amorphous Zr80Hf20 oxide by r2SCAN+rVV10 (remark: a learned potential made the glass; this method failed its lab check; its conductivities tend to be low) => Allen-Feldman thermal conductivity at 300 K 0.999 W/(m K), thermal diffusivity at 300 K 0.397 mm²/s
glassy Ge0.13Se0.56S0.31 by r2SCAN+rVV10 (remark: a learned potential made the glass; this method failed its lab check; its conductivities tend to be low) => Allen-Feldman thermal conductivity at 300 K 0.125 W/(m K), thermal diffusivity at 300 K 0.0972 mm²/s
glassy Si0.46Te0.14S0.4 by r2SCAN+rVV10 (remark: a learned potential made the glass; this method failed its lab check; its conductivities tend to be low) => Allen-Feldman thermal conductivity at 300 K 0.212 W/(m K), thermal diffusivity at 300 K 0.175 mm²/s
amorphous Si85Al15 oxide by r2SCAN+rVV10 (remark: a learned potential made the glass; this method failed its lab check; its conductivities tend to be low) => Allen-Feldman thermal conductivity at 300 K 0.950 W/(m K), thermal diffusivity at 300 K 0.547 mm²/s
glassy Zn0.7Sn0.3O1.3 by r2SCAN+rVV10 (remark: a learned potential made the glass; this method failed its lab check; its conductivities tend to be low) => Allen-Feldman thermal conductivity at 300 K 0.807 W/(m K), thermal diffusivity at 300 K 0.301 mm²/s
glassy P0.1Se0.77S0.13 by r2SCAN+rVV10 (remark: a learned potential made the glass; this method failed its lab check; its conductivities tend to be low) => Allen-Feldman thermal conductivity at 300 K 0.125 W/(m K), thermal diffusivity at 300 K 0.0985 mm²/s
glassy Si-N-H (31 at.% N and 26 at.% H, balance Si, 2.495 g/cm3) by r2SCAN+rVV10 (remark: a learned potential made the glass; this method failed its lab check; its conductivities tend to be low) => Allen-Feldman thermal conductivity at 300 K 0.873 W/(m K), thermal diffusivity at 300 K 0.441 mm²/s
glassy HfYAlOxNy (Hf:Y:Al = 51:28:21, O:N = 53:47) by r2SCAN+rVV10 (remark: a learned potential made the glass; this method failed its lab check; its conductivities tend to be low) => Allen-Feldman thermal conductivity at 300 K 0.755 W/(m K), thermal diffusivity at 300 K 0.326 mm²/s
glassy Ge0.28As0.29Te0.23Se0.2 by r2SCAN+rVV10 (remark: a learned potential made the glass; this method failed its lab check; its conductivities tend to be low) => Allen-Feldman thermal conductivity at 300 K 0.149 W/(m K), thermal diffusivity at 300 K 0.111 mm²/s
glassy B-N-H (31 at.% N and 12 at.% H, balance B, 2.640 g/cm3) by r2SCAN+rVV10 (remark: a learned potential made the glass; this method failed its lab check; its conductivities tend to be low) => Allen-Feldman thermal conductivity at 300 K 1.93 W/(m K), thermal diffusivity at 300 K 0.789 mm²/s
amorphous Ge38As19Se43 by r2SCAN+rVV10 (remark: a learned potential made the glass; this method failed its lab check; its conductivities tend to be low) => Allen-Feldman thermal conductivity at 300 K 0.184 W/(m K), thermal diffusivity at 300 K 0.126 mm²/s
glassy Ge-doped HfO2 (8 cation % Ge) by r2SCAN+rVV10 (remark: a learned potential made the glass; this method failed its lab check; its conductivities tend to be low) => Allen-Feldman thermal conductivity at 300 K 0.828 W/(m K), thermal diffusivity at 300 K 0.327 mm²/s
amorphous Zr50Hf42La8 oxide by r2SCAN+rVV10 (remark: a learned potential made the glass; this method failed its lab check; its conductivities tend to be low) => Allen-Feldman thermal conductivity at 300 K 0.908 W/(m K), thermal diffusivity at 300 K 0.363 mm²/s
glassy SiAlOxNy (Si:Al = 62:38, O:N = 90:10) by r2SCAN+rVV10 (remark: a learned potential made the glass; this method failed its lab check; its conductivities tend to be low) => Allen-Feldman thermal conductivity at 300 K 1.07 W/(m K), thermal diffusivity at 300 K 0.532 mm²/s
glassy SiAlOxNy (Si:Al = 59:41, O:N = 41:59) by r2SCAN+rVV10 (remark: a learned potential made the glass; this method failed its lab check; its conductivities tend to be low) => Allen-Feldman thermal conductivity at 300 K 1.32 W/(m K), thermal diffusivity at 300 K 0.606 mm²/s
glassy C-Si-H-N (30 at.% Si, 20 at.% H and 9 at.% N, balance C, 2.098 g/cm3) by r2SCAN+rVV10 (remark: a learned potential made the glass; this method failed its lab check; its conductivities tend to be low) => Allen-Feldman thermal conductivity at 300 K 0.797 W/(m K), thermal diffusivity at 300 K 0.456 mm²/s
glassy Si-N-H (33 at.% N and 21 at.% H, balance Si, 2.543 g/cm3) by r2SCAN+rVV10 (remark: a learned potential made the glass; this method failed its lab check; its conductivities tend to be low) => Allen-Feldman thermal conductivity at 300 K 0.912 W/(m K), thermal diffusivity at 300 K 0.465 mm²/s
amorphous Hf62Al27La11 oxide by r2SCAN+rVV10 (remark: a learned potential made the glass; this method failed its lab check; its conductivities tend to be low) => Allen-Feldman thermal conductivity at 300 K 0.813 W/(m K), thermal diffusivity at 300 K 0.331 mm²/s
glassy SiCaOxNy (Si:Ca = 84:16, O:N = 82:18) by r2SCAN+rVV10 (remark: a learned potential made the glass; this method failed its lab check; its conductivities tend to be low) => Allen-Feldman thermal conductivity at 300 K 0.904 W/(m K), thermal diffusivity at 300 K 0.490 mm²/s
amorphous Zr53Ta40Lu7 oxide by r2SCAN+rVV10 (remark: a learned potential made the glass; this method failed its lab check; its conductivities tend to be low) => Allen-Feldman thermal conductivity at 300 K 0.833 W/(m K), thermal diffusivity at 300 K 0.348 mm²/s
glassy SiMgOxNy (Si:Mg = 72:28, O:N = 60:40) by r2SCAN+rVV10 (remark: a learned potential made the glass; this method failed its lab check; its conductivities tend to be low) => Allen-Feldman thermal conductivity at 300 K 1.16 W/(m K), thermal diffusivity at 300 K 0.545 mm²/s
glassy Ga0.12Te0.88 by r2SCAN+rVV10 (remark: a learned potential made the glass; this method failed its lab check; its conductivities tend to be low) => Allen-Feldman thermal conductivity at 300 K 0.134 W/(m K), thermal diffusivity at 300 K 0.118 mm²/s
glassy Sn0.42In0.37Zn0.21O1.6 by r2SCAN+rVV10 (remark: a learned potential made the glass; this method failed its lab check; its conductivities tend to be low) => Allen-Feldman thermal conductivity at 300 K 0.791 W/(m K), thermal diffusivity at 300 K 0.314 mm²/s
glassy Ta0.36Al0.35Hf0.29O2.005 by r2SCAN+rVV10 (remark: a learned potential made the glass; this method failed its lab check; its conductivities tend to be low) => Allen-Feldman thermal conductivity at 300 K 0.761 W/(m K), thermal diffusivity at 300 K 0.323 mm²/s
glassy HfYOxNy (Hf:Y = 67:33, O:N = 72:28) by r2SCAN+rVV10 (remark: a learned potential made the glass; this method failed its lab check; its conductivities tend to be low) => Allen-Feldman thermal conductivity at 300 K 0.799 W/(m K), thermal diffusivity at 300 K 0.338 mm²/s
glassy SiAlCaOxNy (Si:Al:Ca = 64:27:9, O:N = 77:23) by r2SCAN+rVV10 (remark: a learned potential made the glass; this method failed its lab check; its conductivities tend to be low) => Allen-Feldman thermal conductivity at 300 K 1.04 W/(m K), thermal diffusivity at 300 K 0.522 mm²/s
glassy Al0.5B0.45Zr0.05O1.525 by r2SCAN+rVV10 (remark: a learned potential made the glass; this method failed its lab check; its conductivities tend to be low) => Allen-Feldman thermal conductivity at 300 K 0.940 W/(m K), thermal diffusivity at 300 K 0.432 mm²/s
glassy Al0.75Hf0.15Sr0.1O1.525 by r2SCAN+rVV10 (remark: a learned potential made the glass; this method failed its lab check; its conductivities tend to be low) => Allen-Feldman thermal conductivity at 300 K 0.988 W/(m K), thermal diffusivity at 300 K 0.421 mm²/s
amorphous Sb34As20Se46 by r2SCAN+rVV10 (remark: a learned potential made the glass; this method failed its lab check; its conductivities tend to be low) => Allen-Feldman thermal conductivity at 300 K 0.159 W/(m K), thermal diffusivity at 300 K 0.118 mm²/s
glassy As0.13Se0.87 by r2SCAN+rVV10 (remark: a learned potential made the glass; this method failed its lab check; its conductivities tend to be low) => Allen-Feldman thermal conductivity at 300 K 0.139 W/(m K), thermal diffusivity at 300 K 0.107 mm²/s
glassy CH (atomic ratio C:H = 50:50, 1.738 g/cm3) by r2SCAN+rVV10 (remark: a learned potential made the glass; this method failed its lab check; its conductivities tend to be low) => Allen-Feldman thermal conductivity at 300 K 0.878 W/(m K), thermal diffusivity at 300 K 0.463 mm²/s
glassy Zr0.53Ta0.47O2.235 by r2SCAN+rVV10 (remark: a learned potential made the glass; this method failed its lab check; its conductivities tend to be low) => Allen-Feldman thermal conductivity at 300 K 0.839 W/(m K), thermal diffusivity at 300 K 0.351 mm²/s